DFT results

Within LAK on r2SCAN geometries, an O atom (bonded to 1 Ga and 2 Zn; 3.48 Å from the defect) at an O vacancy holding one H (charge -1; as H on metal; the missing O was bonded to 1 Ga and 2 Zn; nearest metals Ga at 1.8 Å, Zn at 2.1 Å, In at 2.5 Å, Zn at 3.0 Å and Zn at 3.4 Å) in InGaZnO4 in the amorphous state (remark: such values missed their lab check; a learned potential made the glass; metals trap two of the electrons, and in HSE06 such forms are almost never as stable as charge +1; includes a lasting rearrangement of the glass) is found to have a ¹⁷O C_Q of 4.37 MHz.